Simulation summary

## amorphous indium-gallium oxide (1:5 In:Ga), O atom (bonded to 1 In and 2 Ga; 2.40 Å from the defect) at an O vacancy holding one H (charge -1; as H on metal; the missing O was bonded to 1 In and 2 Ga; nearest metals Ga at 1.6 Å, In at 1.7 Å, Ga at 2.2 Å, Ga at 3.3 Å and In at 3.4 Å)
r²SCAN results
remark: not checked against measurements; a learned potential made the glass; metals trap two of the electrons, and in HSE06 such forms are almost never as stable as charge +1; includes a lasting rearrangement of the glass; without the cell's charged background, about 0.2 eV higher per unit of positive charge; with the core hole its sign may differ
initial-state O 1s core-level shift (CLS) from the mean O binding energy in the defect-free film: 0.06 eV
initial-state O 1s core-level binding energy shift relative to the same atom in the defect-free structure: 0.28 eV

## amorphous indium-zinc oxide (1:2 In:Zn), O atom (bonded to 3 In and 1 Zn; to 2 In and 2 Zn without the defect; 3.05 Å from the defect) at an O vacancy holding one H (charge -1; as H on metal; the missing O was bonded to 1 In and 3 Zn; nearest metals Zn at 1.9 Å, Zn at 2.1 Å, In at 2.3 Å, Zn at 2.4 Å and Zn at 2.8 Å)
r²SCAN results
remark: not checked against measurements; a learned potential made the glass; it may ionize in a larger cell; metals trap two of the electrons, and in HSE06 such forms are almost never as stable as charge +1; without the cell's charged background, about 0.2 eV higher per unit of positive charge; with the core hole its sign may differ
initial-state O 1s core-level shift (CLS) from the mean O binding energy in the defect-free film: -0.75 eV
initial-state O 1s core-level binding energy shift relative to the same atom in the defect-free structure: -0.25 eV

## amorphous indium-gallium oxide (3:1 In:Ga), O atom (bonded to 2 In and 1 Ga; 3.33 Å from the defect) at interstitial H (charge -1; as H on metal; nearest metals Ga at 1.7 Å, In at 2.3 Å, Ga at 2.9 Å, Ga at 3.2 Å and In at 3.3 Å)
r²SCAN results
remark: not checked against measurements; a learned potential made the glass; usually not the lowest form at this charge; without the cell's charged background, about 0.2 eV higher per unit of positive charge; with the core hole its sign may differ
initial-state O 1s core-level shift (CLS) from the mean O binding energy in the defect-free film: -0.65 eV
initial-state O 1s core-level binding energy shift relative to the same atom in the defect-free structure: -0.13 eV

## amorphous gallium-zinc oxide (1:5 Ga:Zn), O atom (bonded to 2 Ga and 1 Zn; 2.78 Å from the defect) at an O vacancy holding one H (charge +1; as H on metal; the missing O was bonded to 1 Ga and 3 Zn; nearest metals Ga at 1.8 Å, Zn at 2.1 Å, Zn at 2.6 Å, Zn at 2.8 Å and Ga at 3.2 Å)
r²SCAN results
remark: not checked against measurements; a learned potential made the glass; without the cell's charged background, about 0.2 eV higher per unit of positive charge; with the core hole its sign may differ
initial-state O 1s core-level shift (CLS) from the mean O binding energy in the defect-free film: 0.23 eV
initial-state O 1s core-level binding energy shift relative to the same atom in the defect-free structure: -0.06 eV